Calculated properties

crystal	space group	functional	result
Mn8Ge2B3	Pmmn, orthorhombic	r2SCAN meta-GGA	d_NN(B–B) 1.81 Å; shortest Mn–B distance 2.14 Å; shortest Mn–Ge distance 2.54 Å
NiTeF2	R-3m	r2SCAN+U+rVV10	shortest Ni–F distance 2.03 Å; d_NN(Te–Te) 3.10 Å
Mg3Ni2PtIn3	P-62m	r2SCAN meta-GGA	shortest Mg–Pt distance 2.63 Å; shortest Mg–Ni distance 2.73 Å; shortest Ni–In distance 2.82 Å
C20H10N4O2	P-1, triclinic	r2SCAN+rVV10	shortest H–N distance 1.03 Å; shortest C–H distance 1.08 Å; shortest C–N distance 1.16 Å; shortest C–O distance 1.24 Å; d_NN(C–C) 1.38 Å